Computed values

| formula | space group | system | experiment | method | remark | result |
|---|---|---|---|---|---|---|
| Pt4SiGe3 | Pmm2 | - | - | r2SCAN meta-GGA | - | mass per unit volume 10.67 g/cm3; mean NN distance 2.447 Å; lattice parameter along the a axis 2.812 Å; lattice parameter b 4.006 Å; lattice parameter c 14.18 Å; average distance from the Pt site to its 4 nearest neighbors 2.537 Å |
| delafossite silver aluminate | No. 166 | - | a = 2.89, c = 18.27 Å | HSE06 hybrid DFT | - | lattice parameter along the a axis 2.889 Å; lattice parameter c 18.33 Å; mass per unit volume 6.273 g/cm3; mean NN distance 1.966 Å; shortest Al nearest-neighbour distance 1.921 Å; longest Al–X distance (X = first-shell neighbor) 1.921 Å |
| Hf₃Ti₃GeSi₂ | No. 189 | - | - | DFT (PBEsol) | - | elastic stiffness constant C33 207.8 GPa; elastic stiffness constant C44 113.9 GPa; Poisson's ratio (Voigt–Reuss–Hill average) 0.247; isotropic aggregate V_P 5.580 km/s; S-wave velocity of the polycrystalline material 3.236 km/s; θ_D from the mean sound velocity 416.4 K |
| Hg₃Zn₃SSe₅ | No. 156 | (0001) in-plane biaxial strain of +3.6% | - | Stillinger-Weber (force field) | - | total energy per atom referenced to zero strain 22.41 meV atom⁻¹; mean in-plane normal stress in the tension-positive convention 3.917 GPa |
| Pt7Mn4 | P-1 | - | - | PET-OMat-S (machine-learned potential) | not the ground state | ΔE_f -0.3 eV per atom |
| molybdenum iron iridium germanide (MoFeIrGe) | No. 216 | - | - | OFR2 | not the ground state | ΔE_f -0.1 eV per atom |
| carbon disulfide (CS₂) | No. 136 | (001) in-plane biaxial strain of +1.5% | - | r2SCAN+rVV10 | doubtful | electron effective mass 1.45 m0 |
| Au-Al compound Au₈Al | No. 12 | - | - | DFT (PBEsol) | doubtful | density of states within about 0.2 eV of the Fermi energy 0.329 states/eV per atom |
| Mg-Pt-Ni compound Mg₂Pt₉Ni | No. 123 | - | - | DFT (PBEsol) | - | wavenumber of the lowest-lying optical phonon at the Brillouin zone centre (negative if imaginary) 59.84 cm⁻¹ |
| PtCu3 | Pm-3m | +3% uniaxial strain along [110], other dimensions held | - | LDA (VWN) | doubtful | ⟨v_F⟩ 5.239 10⁵ m/s |
| lanthanum bismuth copper oxide (LaBiCu₂O₄) | No. 164 | - | - | HSE06 hybrid DFT | - | elastic stiffness constant C33 187.5 GPa; elastic stiffness constant C44 11.34 GPa; Poisson's ratio (Voigt–Reuss–Hill average) 0.380; isotropic aggregate V_P 4.650 km/s; S-wave velocity of the polycrystalline material 2.046 km/s; θ_D from the mean sound velocity 264.1 K |
| Ba-Ca-Sn compound BaCa₂Sn₄ | No. 71 | - | - | BLYP+U | - | density of states within about 0.2 eV of the Fermi energy 0.455 states/eV per atom |
| Ta-W compound Ta₅W₃ | No. 123 | uniaxial [001] strain of -1.6% | - | PET-OMAD-S (machine-learned potential) | - | atomic volume 17 Å3/atom |
| Pd-Ni-Au compound PdNiAu₆ | No. 139 | (001) in-plane biaxial strain of +2% | - | EAM (force field) | - | atomic volume 16 Å3/atom |
| Nb-Fe-Ir compound NbFeIr₂ | No. 123 | - | - | DFT (PBEsol) | - | total magnetic moment per atom 0.2 Bohr magnetons per atom |
| Y-Ru-Al-Sn compound YRu₃AlSn | No. 194 | +3.6% biaxial strain parallel to (0001), zero out-of-plane strain | - | HSE06 hybrid DFT | - | density of states within about 0.4 eV of the Fermi energy 0.660 states/eV per atom |
| PoCl2 | Fm-3m | - | - | PET-MAD-S 1.6 (machine-learned potential) | - | relative total energy (P4/mmm phase taken as zero) 163.2 meV atom⁻¹ |
| cesium potassium osmium oxide (CsKOsO₄) | No. 82 | same cell size and shape as CsRbOsO₄ | - | MACE-MPA-0 (machine-learned potential) | - | incompressibility 15 GPa |
| Ca3MgW4O16 | C2 | - | - | HSE06+BSE | - | E_b (lowest direct exciton) 1.403 eV; lowest bright exciton energy 3.589 eV; n_BSE(589 nm) 2.127 |
| Mn-Fe-Pt compound MnFe₂Pt | No. 119 | - | - | DFT (PBEsol) | not the ground state | ΔE_f 0.0 eV per atom |
| W₂Re₂S₅Te₃ | No. 156 | - | - | WC | - | density of states within about 0.4 eV of the Fermi energy 0.355 states/eV per atom |
| O1-nickel dioxide | - | - | - | DFT-LDA | doubtful: it relaxed to a cell whose proportions differ from the given one's by over 8% | atomic volume 9 Å3/atom |
| hafnium nitride (Hf₄N₃) | No. 12 | (001) in-plane biaxial strain of -1% | - | PET-OMAD-S (machine-learned potential) | - | total energy per atom referenced to zero strain 3.003 meV atom⁻¹; mean in-plane normal stress in the tension-positive convention -3.788 GPa |
| Ga4Y3N7 | R3m | - | - | HSE06 hybrid DFT | - | theoretical E_g^dir 2.335 eV |
| Na2MoOCl5 | I4mm | - | - | DFT (PBEsol) | doubtful | electron effective mass 1.53 m0 |
| AlB₄N₅ | No. 44 | - | - | r2SCAN meta-GGA | - | strong-absorption onset (α = 10 μm⁻¹) 7.672 eV; reflectance at 589 nm 12.87 %; index of refraction at 589 nm 2.119; extinction coefficient at 589 nm 0.000; index of refraction at 193 nm 2.459; extinction coefficient at 193 nm 0.033 |
| potassium ruthenium aluminum hydride (KRuAlH₆) | No. 149 | - | - | HSEsol | - | theoretical band-gap energy 3.3 eV |
| Pb₄STe₃ | No. 123 | uniaxial [001] strain of +1% | - | PET-OMat-S (machine-learned potential) | - | total energy per atom referenced to zero strain 0.919 meV atom⁻¹; σ (uniaxial, tension positive) 0.861 GPa |
| Ru-Ga compound Ru₅Ga₃ | No. 65 | - | - | r2SCAN meta-GGA | - | atomic volume 14 Å3/atom |
| layered lithium niobite | - | uniaxial [1-100] strain of -3% | - | mTASK | - | m_h* (harmonic average over directions) 0.685 m0 |
| Y-Ag-Cd compound Y₃AgCd₂ | No. 164 | - | - | MACE-MPA-0 (machine-learned potential) | - | Hill shear modulus 27.56 GPa; VRH-averaged elastic modulus E 71.10 GPa; elastic stiffness constant C11 100.2 GPa; elastic stiffness constant C12 39.23 GPa; elastic stiffness constant C13 29.84 GPa; elastic stiffness constant C33 110.0 GPa |
| ZnSnSSe | P63mc | +1% biaxial strain in the (0001) plane, other dimensions held | - | rev-vdW-DF2 | - | electron effective mass 0.43 m0 |